First-principles data

Within PBE, Ti2S2F (I4/mmm) is found to have a ρ of 3.89 g/cc, a formation energy ΔEcp relative to the most competing phases of 127 meV atom⁻¹, an E_coh of 5.43 eV atom⁻¹ and an electronic density of states at the Fermi level N(EF) of 0.77 per eV per atom.
Within r2SCAN, Ni2Y2Si (Immm, no. 71) is found to have a ρ of 6.04 g/cc, a formation energy ΔEcp relative to the most competing phases of 9 meV atom⁻¹, an E_coh of 5.09 eV atom⁻¹ and an electronic density of states at the Fermi level N(EF) of 0.69 per eV per atom.
Within r2SCAN0, SiO2 (I212121, no. 24) is found to have a calculated bandgap of 8.94 eV. In the lab, SiO2 (quartz, P3121) shows a band gap of 9.0 eV (approximate).
ZnCuMn (I4mm, no. 107) was studied in PBE, where its max. atomic moment equals 3.20 Bohr magnetons, its saturation magnetization equals 0.00 T, its Fermi-level spin polarization magnitude equals 0.0 % and its energy gain of the FM state over the most stable alternative spin configuration equals -70 meV per magnetic atom.
Within PBE, Ga4Pt2Ir2Y3 (Immm, no. 71) is found to have an E_coh of 5.30 eV atom⁻¹ and an electronic density of states at the Fermi level N(EF) of 0.54 per eV per atom.
BiBaKTeO6 (P4/nmm, no. 129) was studied in HSE06, where its formation enthalpy equals -1.65 eV atom⁻¹.
Within r2SCAN, K4P2O7 (C2) is found to have a mean atomic volume of 17.3 Å3/atom.
Within r2SCAN, PbCaK2O4 (C2/m, no. 12) is found to have a ρ of 5.16 g/cc, a formation energy ΔEcp relative to the most competing phases of -15 meV atom⁻¹ and an E_coh of 4.12 eV atom⁻¹.
Cs2BiCl5 (C2/m) was studied in r2SCAN, where its magnetization M equals 0.00 μB/atom.
Li3Ba2Sb4 (Ibam) was studied in HSE06, where its calculated bandgap equals 0.00 eV.
Within r2SCAN, Ag2BeO2 (Ibam) is found to have a ρ of 5.68 g/cc, a formation energy ΔEcp relative to the most competing phases of 368 meV atom⁻¹ and an E_coh of 3.96 eV atom⁻¹.
NiScP (Pnma, no. 62) was studied in r2SCAN, where its formation enthalpy equals -1.28 eV atom⁻¹.
Within DD-r2SCANH with spin-orbit coupling, NbLi4S2Cl3 (R3m, no. 160) is found to have a calculated bandgap of 1.92 eV.
SrTl2Cl4 (P4/mmm, no. 123) was studied in r2SCAN+rVV10, where its calculated bandgap equals 3.28 eV.
VBe2F6 (P-1, no. 2) was studied in r2SCAN+U, where its magnetization M equals 0.00 μB/atom.
NaMnTiF6 (P321) was studied in r2SCAN (remark: the magnetic order is undecided), where its max. atomic moment equals 4.25 Bohr magnetons, its saturation magnetization equals 0.07 T and its energy gain of the FM state over the most stable alternative spin configuration equals -1 meV per magnetic atom.
Within r2SCAN, EuIrAl4Si2 (P4/mmm) is found to have a compression modulus of 103 GPa.
Within r2SCAN, InScCs2Br6 (Fm-3m, no. 225) is found to have a ρ of 3.91 g/cc, a formation energy ΔEcp relative to the most competing phases of 26 meV atom⁻¹ and an E_coh of 3.37 eV atom⁻¹.
Within r2SCAN, Cu2K3O4 (Cmcm, no. 63) is found to have a max. atomic moment of 0.58 Bohr magnetons, a saturation magnetization of 0.00 T and an energy gain of the FM state over the most stable alternative spin configuration of -2 meV per magnetic atom.
Within r2SCAN, FeBaAs2 (P21/m, no. 11) is found to have a mean atomic volume of 24.6 Å3/atom.
Within PBEsol, Al2Ga2Sm (I4/mmm, no. 139) is found to have a f-electron excitation energy to the unoccupied bands in the Hubbard-I approximation of 5.8 eV.
MnZnF4 (Pnc2, no. 30) was studied in r2SCAN+U, where its formation enthalpy equals -2.77 eV atom⁻¹.
Within PBE, MoPO4 (Amm2, no. 38) is found to have a ρ of 4.69 g/cc, a formation energy ΔEcp relative to the most competing phases of 119 meV atom⁻¹ and an E_coh of 5.57 eV atom⁻¹.
Within r2SCAN+rVV10, ZrScTlS6 (C2/m, no. 12) is found to have a mean atomic volume of 21.9 Å3/atom.
Within r2SCAN+rVV10, NbAcO4 (I41/a, no. 88) is found to have a magnetization M of 0.00 μB/atom.
Ru2USb (P63/mmc, no. 194) was studied in PBE, where its mean atomic volume equals 19.5 Å3/atom.
AuLi3Na2S3 (Aem2, no. 39) was studied in r2SCAN, where its ρ equals 3.65 g/cc, its formation energy ΔEcp relative to the most competing phases equals 38 meV atom⁻¹ and its E_coh equals 3.33 eV atom⁻¹.
Within r2SCAN, half-Heusler TbNiSb (F-43m) is found to have a ρ of 8.88 g/cc and a formation energy ΔEcp relative to the most competing phases of -76 meV atom⁻¹.
Within r2SCAN, PbLiF3 (Cmcm, no. 63) is found to have a magnetization M of 0.00 μB/atom.
Within r2SCAN, Rh2NaH7 (I4/mmm, no. 139) is found to have a magnetization M of 0.00 μB/atom.
BiCsKrF6 (F-43m, no. 216) was studied in r2SCAN, where its formation enthalpy equals -2.13 eV atom⁻¹.
Hg2Cl (R-3m, no. 166) was studied in r2SCAN+D3, where its magnetization M equals 0.00 μB/atom.